First-principles data

| Formula | Symmetry | System | Theory | Remark | Computed band-gap energy [eV] | measured |
|---|---|---|---|---|---|---|
| Cd3BeS2Te2 | Pm | ε_biax = +1.5% in the (001) plane, all other strains zero | HSE06 hybrid DFT | - | 1.25 | - |
| In2Ga3As2Bi3 | Imm2 | +1.5% (001) biaxial strain | r²SCAN+rVV10 | - | 0.00 | - |
| Ta2Au3 | I4/mmm | +1% uniaxial strain along [100] | DFT (PBEsol) | - | 0.00 | - |
| ZrNbGa | I4/mmm | - | HSE06 hybrid DFT | - | 0.00 | - |
| PtV2S6 | C2/m | - | HSE12s | - | 0.00 | - |
| WSTe | Aem2 | - | HSE06 hybrid DFT | - | 0.00 | - |
| beta-tridymite SiO2 | P63/mmc | +1.5% shear strain between [11-20] and [0001] | DFT (PBEsol) | - | 5.42 | unstrained SiO2 (phase not stated): band gap 9.0 eV (indirect) |
| Zr2WAl2 | P4/mbm | - | r²SCAN+SOC | - | 0.00 | - |
| MnRu2As | P4/mmm | moments aligned ↑↑↓ | HSE06 hybrid DFT | - | 0.00 | - |
| SnSiO4 | P312 | -3% (0001) biaxial strain | PBEsol0 | - | 4.26 | - |
| D022 NbNi3 | - | -0.75% (001) biaxial strain | AM05 | - | 0.00 | - |
| 15R-ZnS | R3m | - | DFT-LDA | - | 1.91 | ZnS (sphalerite, F-43m): band gap 3.54 eV (298 K) |
| Mo2VSi2 | P4/mbm | -2.4% (001) biaxial strain | TM | - | 0.00 | - |
| Cd3Hg3SSe5 | Cm | - | HSE06 hybrid DFT | - | 0.65 | - |
| CrCl2 | Cmc2_1 | - | rVV10 | not the ground state | 0.62 | - |
| Sr4MgS5 | I4/mmm | - | DD-r²SCANH | - | 3.90 | - |
| BaCuBiS3 | P2_1/m | - | r2SCAN meta-GGA | - | 1.15 | - |
| 1T-TaS2 | - | ε_[11-20] = +1%, uniaxial | HSE06+D3(BJ) | - | 0.00 | - |
| Sb2AsS2 | C2/m | +4.5% (100) biaxial strain | HSE06+D3 | - | 0.86 | - |
| Hg3MgS4 | Amm2 | shear strain of +1.2% between the [001] and [010] directions | r2SCAN meta-GGA | - | 0.51 | - |
| C13H9NSe | P212121 | at 4 GPa | r²SCAN+D4 | - | 2.32 | - |
| CuGaSi2O6 | R3 | ε_biax = +2% in the (0001) plane, all other strains zero | BLYP | - | 0.00 | - |
| Cd2HgS2Te | I-4m2 | - | HSE06 hybrid DFT | - | 1.05 | - |
| Ag5Te2Cl | C2/m | in the unit cell of Ag5Se2Cl | r2SCAN meta-GGA | - | 0.54 | - |
| Ni6SiGe | P4/mmm | ε_[100] = -2%, uniaxial | HSE06 hybrid DFT | - | 0.00 | - |
| RbLi3Ga4H4 | Pm | - | v2-sregTM | - | 0.17 | - |
| ZnPbP2 | Aem2 | - | r2SCAN meta-GGA | - | 0.00 | - |
| CO2 | Pbcn | -2.25% (100) biaxial strain | TASK | - | 9.51 | - |
| Na2AuCoO4 | Pm | - | PBEsol+U | - | 1.75 | - |
| Fr2KInCl6 | Fm-3m | - | HSE06 hybrid DFT | - | 5.04 | - |
| dhcp Al | - | +0.75% (0001) biaxial strain | DFT-LDA | - | 0.00 | unstrained Al (Fm-3m): band gap 0 eV (a metal, no gap) |
| Ti8AsP3Sb4 | I4/mmm | - | DFT (PBEsol) | - | 0.00 | - |